Simulation summary

We ran r2SCAN on NASICON-type RbSn2(PO4)3 and found that its ε(0) is 6.7.
We ran r2SCAN + spin-orbit coupling on electrons as charge carriers in BaCa2V2O8 [R-3] (remark: The electrons are so heavy that they may hop rather than move in bands, which the calculation assumes) and found that its absolute Seebeck coefficient S(T = 300 K) at doping level N = 1e+18 cm⁻³ is -776 μV K⁻¹, its absolute Seebeck coefficient S(T = 300 K) at doping level N = 1e+19 cm⁻³ is -578 μV K⁻¹, its absolute Seebeck coefficient S(T = 300 K) at doping level N = 1e+20 cm⁻³ is -380 μV K⁻¹ and its absolute Seebeck coefficient S(T = 300 K) at doping level N = 1e+21 cm⁻³ is -182 μV K⁻¹.
When La3MoN5 [I4/mcm] is calculated with HSE06, the ε∞ is 8.07, the refractive index n is 2.84, the linear birefringence is 0.110, the R (below Eg) is 0.230 and the electronic dipole polarizability is 23.7 Å³ per formula unit.
When ordered AlSb0.5P0.5 [I-42d] is calculated with r2SCAN+rVV10, the Al RMS displacement per axis at 298 K is 0.094 Å, the Sb RMS displacement per axis at 298 K is 0.089 Å and the P RMS displacement per axis at 298 K is 0.087 Å.